Calculated properties

When a Cl-for-Te substitution (ClTe) (site 3 of 3) in Hg5SSeTe3 (Cm, No. 8) (1 in 9) is calculated with PBEsol (remark: doubtful: the moment doesn't fit the electron count, so bands are partly filled on this k-mesh), the total magnetization of the cell is 0.507 μB and the maximum spin magnetic moment on a single atom is 0.041 μB.
When a neutral vacancy on the P sublattice (VP) (site 2 of 2) in GaAl5N4P2 (Cm, No. 8) (24-atom cell, from the pure elements) is calculated with HSE06 (remark: doubtful: it includes the strain energy of another functional's geometry), the defect formation enthalpy ΔHf is 2.90 eV.
We ran r2SCAN+SOC on a N-for-C substitution (NC) in Hf2Ru6C (Fm-3m, No. 225) (1 in 4) and found that its ΔE_sub is -0.12 eV.
When Sc4GeS3 (I4/mmm, No. 139) is calculated with PBEsol, the mean atomic volume is 17.9 Å³ per atom.
We ran EAM (force field) on Pt12Co2Ni (I4/m, No. 87) and found that its G_Hill is 76.30 GPa, its Young's modulus E in the Hill approximation is 210.1 GPa, its single-crystal elastic constant C11 is 369.5 GPa, its single-crystal elastic constant C12 is 231.9 GPa, its single-crystal elastic constant C13 is 250.5 GPa and its single-crystal elastic constant C33 is 355.0 GPa.
We ran PET-MAD-S 1.6 (machine-learned potential) on a Bi-for-W substitution (BiW) in WAlO4 (C2/m, No. 12) (1 in 8) and found that its ΔE_sub is 5.59 eV.
We ran MACE-MPA-0 (machine-learned potential) on a neutral vacancy on the Ir sublattice (VIr) (site 1 of 3) in Sr2Ir4AlGe3 (P-4m2, No. 115) (30-atom cell, from the pure elements) and found that its defect formation enthalpy ΔHf is 1.49 eV.
When CoPt3Cu2 (Pmm2) is calculated with r²SCAN, the electronic DOS in a window of about ±0.4 eV centered on the Fermi energy is 0.790 states/eV per atom, the DOS spin polarization near EF is -28.96 % and the maximum spin magnetic moment on a single atom is 2.173 μB.
We ran PBEsol on W2Cu3Pt9Ni2 (Fmm2) and found that its ρ is 18.18 g/cm3, its nearest-neighbor distance averaged over all atoms is 2.654 Å, its lattice parameter a is 7.600 Å, its lattice constant b is 7.688 Å, its lattice parameter c is 15.20 Å and its avg. distance from Pt to its 12 NNs is 2.700 Å.
When a neutral Mg-on-Rh antisite in MgZrRhIn (F-43m) (32-atom cell, from the pure elements) is calculated with HSE06 (remark: doubtful: it includes the strain energy of another functional's geometry), the defect formation enthalpy ΔHf is 4.12 eV.
We ran HSE06 on the Ga2GeBi(110) surface (I-42d, No. 122) (10.6 Å film) (remark: doubtful: it includes the strain energy of another functional's geometry) and found that its γ_surf is 0.42 J/m².
When Hf3VS2Se6 (Cm) is calculated with HISS, the maximum spin magnetic moment on a single atom is 1.875 μB.
We ran r²SCAN on the Hg3Se2Te(010) surface (Cc, No. 9) (20.0 Å film) and found that its nearest-neighbor distance averaged over all atoms is 2.676 Å, its slab thickness between the outermost nuclei is 18.41 Å and its smallest interatomic separation is 2.605 Å.
When Y6AsSb5 (C2/m, No. 12) is calculated with r²SCAN, the electronic DOS in a window of about ±0.4 eV centered on the Fermi energy is 0.111 states/eV per atom.
We ran GAM on an As-for-Nb substitution (AsNb) (8-fold site) in hexagonal pentaniobium trisilicide (1 in 20) and found that its ΔE_sub is 2.47 eV.
We ran r²SCAN on a neutral vacancy on the Ni sublattice (VNi) in NiCuSn2 (Pmma, No. 51) (32-atom cell) and found that its electronic DOS in a window of about ±0.4 eV centered on the Fermi energy is 0.448 states/eV per atom.
When nickel monosilicide (P4/mmm, No. 123) is calculated with LDA, the calculated band gap Eg is 0.00 eV. Experimentally, NiSi (Pnma) has a band gap of 0 eV (metallic, no gap).
When the (11-20) surface of HfNbCS (P-6m2) (5.0 Å film) is calculated with HISS, the electronic DOS in a window of about ±0.2 eV centered on the Fermi energy is 0.320 states/eV per atom.
When Ti3Mo2Si3C8 (P3m1, No. 156) is calculated with r²SCAN, the electronic DOS in a window of about ±0.4 eV centered on the Fermi energy is 0.322 states/eV per atom.
We ran PET-OMat-S (machine-learned potential) on the Nb7Ru(100) surface (I4/mmm, No. 139) (9.1 Å film) and found that its γ_surf is 2.19 J/m².
When a neutral vacancy on the Al sublattice (VAl) (7-fold site) in SrCu2Al3 (Cmcm, No. 63) (24-atom cell, from the pure elements) is calculated with r2SCAN+SOC (remark: doubtful: it includes the strain energy of another functional's geometry), the defect formation enthalpy ΔHf is 1.86 eV.
When Cs2Cd2SnTe4 (C2/m, No. 12) is calculated with MS-PBEl (remark: doubtful), the CBM effective mass is 0.33 m₀.
We ran PBEsol on ScCuSe2 (P3m1, No. 156) and found that its calculated band gap Eg is 0.53 eV.
When the (11-20) surface of Co2Pd2Ni (R3m) (6.5 Å film) is calculated with r²SCAN, the magnetic moment per atom is 1.05 μB/atom.